{"compound": "CZr", "space_group": "P6₃mc, hexagonal", "method": "HSE06@PBE", "theoretical band gap [eV]": 1.30}
{"compound": "PTe₂TiZr", "system": "atomically thin sheet", "method": "rSCAN", "theoretical band gap [eV]": 0.00}
{"compound": "CoMnNbSc", "space_group": "P4mm, tetragonal", "method": "DFT-PBE", "theoretical band gap [eV]": 0.00}
{"compound": "Al₂C₂Cr₂MoNb", "space_group": "P3m1, trigonal", "method": "DFT-PBE", "theoretical band gap [eV]": 0.00}
{"compound": "Ge₂Mg₃N₈Si₂Sn", "space_group": "P1, triclinic", "method": "DFT-PBE", "theoretical band gap [eV]": 1.89}
{"compound": "ordered In₀.₈₇₅Ga₀.₁₂₅Te₀.₁₂₅Se₀.₈₇₅", "space_group": "P3m1, trigonal", "system": "+1.8% shear, axes [11-20] and [0001]", "method": "PBE+D3", "theoretical band gap [eV]": 0.17}
{"compound": "HfZr5N6", "space_group": "P-6m2", "system": "+0.75% shear strain between [0001] and [1-100]", "method": "DFT-PBEsol", "theoretical band gap [eV]": 0.00}
{"compound": "Al₂TaTi", "space_group": "Pmmm, orthorhombic", "method": "DFT-PBE", "theoretical band gap [eV]": 0.00}